MgLaCu2Al (I-4m2), (100) facet, 8.3 Å film
functional: DFT-LDA
remark: doubtful
DOS within ~0.2 eV of EF: 0.849 states/eV per atom

Cu2SnS2Se (Cmc2_1)
functional: r2SCAN meta-GGA
E_form: -0.40 eV per atom

Ca3Bi2Sb (P-31m), neutral vacancy on the Bi sublattice, 36-atom cell
functional: DFT-LDA
theoretical HOMO-LUMO gap: 0.000 eV

Ta5Mo2 (C2/m), (001) facet, 14.3 Å film
functional: optB88-vdW
remark: doubtful: it includes the strain energy of another functional's geometry
surface formation energy: 3.08 J/m2

PtNi2Sn4 (R-3m), neutral native Sn interstitial, 28-atom cell
functional: HSE06 hybrid DFT
DOS within ~0.4 eV of EF: 0.283 states/eV per atom

Nb2W2CN3 (P3m1)
functional: HSE06 hybrid DFT
DOS within ~0.4 eV of EF: 0.218 states/eV per atom

RuNi2Pt2Pd (I-4m2)
functional: N12
DOS within ~0.4 eV of EF: 1.535 states/eV per atom
largest local spin magnetic moment μ_spin: 0.000 μB

Sn4S3Se3Te2 (Pm), P dopant on a S site (site 3 of 3), 1 in 6
functional: r2SCAN+D3(BJ)
cell parameter a: 6.581 Å
unit-cell parameter b: 3.805 Å
unit-cell parameter c: 12.71 Å
average bond length at the dopant site (3 nearest neighbors): 2.571 Å
volume change per atom: -0.032 %

Ag2HfP2 (C2/m)
functional: AM05
remark: doubtful: the average over energy may be far from the value at the Fermi level itself, and can even change the other way
DOS within ~0.4 eV of EF: 0.159 states/eV per atom

Y5AuTe4 (I4/m)
functional: HSEsol
DOS within ~0.2 eV of EF: 0.256 states/eV per atom

Ta2RhAl3 (P63/mmc), V substituting for Ta, 1 in 12
functional: r2SCAN meta-GGA
ΔE_sub: 0.68 eV

ordered CoSn0.5Ge0.5 (P2_1/c), (001) facet, 5.4 Å film
functional: DFT (PBEsol)
DOS within ~0.2 eV of EF: 1.010 states/eV per atom
spin polarization near the Fermi level: -34.07 %
largest local spin magnetic moment μ_spin: 1.207 μB

Cr6SnSi (Pm-3)
functional: MACE-MPA-0 (machine-learned potential)
volume: 12.4 Å^3/atom

Mn3Pd4In (I4/mmm), Cd dopant on an In site, 1 in 4
functional: SOGGA
remark: doubtful: it includes the strain energy of another functional's geometry
ΔE_sub: 0.47 eV

Ba2SrAl2As4 (P-1), neutral vacancy on the Al sublattice, 36-atom cell
functional: DD-r2SCANH
remark: doubtful
total magnetization of the cell: 1 μB

Nb2W3Mo4 (P-3m1), (10-10) surface, 7.7 Å film
functional: HISS+SOC
DOS within ~0.2 eV of EF: 0.537 states/eV per atom